| Formula | Space group | Case | Theory | Result | observed |
|---|---|---|---|---|---|
| Ga3OsY2 | P6_3/mmc | (21-30) surface | DFT (r2SCAN) | surface energy γ 1.44 J/m2 | - |
| Ge3Te2Se | P-3m1 | - | the RPA on the bulk modulus (on r2SCAN's orbitals) | bulk modulus K calculated within the RPA 58.3 GPa | - |
| anti-Ruddlesden-Popper Sr4P2O | I4/mmm | - | DFT (r2SCAN) | heat of formation -1.78 eV per atom | - |
| Ag2Sc4O | I4/mmm | spin-unpolarized | DFT (r2SCAN) | calculated density 5.19 g/cm³; cohesive energy of the solid 4.51 eV per atom; DOS at the Fermi level 1.294 per eV per atom | - |
| MoY2O6 | P2_12_12_1 | - | hybrid DFT (HSE06) | theoretical minimum direct band gap 3.95 eV | - |
| Au3InBi2 | Cmcm | - | DFT (r2SCAN) | heat of formation -0.11 eV per atom | - |
| alpha-PbO2-type CaCl2 | - | - | diffusion Monte Carlo on cohesion (with LDA's fixed nodes, against r2SCAN) | DMC correction to the cohesive energy -0.05 eV per atom | - |
| FeAl2O4 | Fd-3m | double counting: following, kelvin: 600 | r2SCAN+DMFT at 600 K, paramagnetic | paramagnetic DMFT band gap 5.2 eV; largest long-time local moment (z component, paramagnetic DMFT) 3.84 Bohr magnetons; maximum root-mean-square z component of the instantaneous local moment in DMFT 3.86 Bohr magnetons | - |
| Ba3As14 | P2_1/c | - | diffusion Monte Carlo on cohesion (with LDA's fixed nodes, against r2SCAN) | DMC correction to the cohesive energy -0.05 eV per atom | - |
| V12La11O36 | P1 | - | r2SCAN+U | calculated density 6.31 g/cm³; formation energy ΔEcp relative to the most competing phases 12 meV/atom | - |
| C2N2 | Pbca | - | DFT (r2SCAN) | total magnetic moment per atom 0.00 μB per atom | - |
| Cu2Al2Te3Se | C2 | - | HSE06+D3 | heat of formation -0.48 eV per atom | - |
| zinc-blende InP | - | - | AFQMC on cohesion (with the RPA's size correction) | AFQMC cohesive energy 3.381 eV per atom; fraction of the cohesive energy due to electron correlation 48 % | cohesive energy = 3.3 eV per atom (zincblende) |
| Sr2CN2Cl2 | C2/m | - | r2SCAN+rVV10 | shear modulus 19 GPa; modulus of elasticity 51 GPa | - |
| Ir7Dy3B2 | R-3m | - | DFT (r2SCAN) | volume 15.6 Å3/atom | - |
| CuSr2TeO6 | I4/mmm | - | hybrid DFT (HSE06) | theoretical band gap Eg 3.34 eV | - |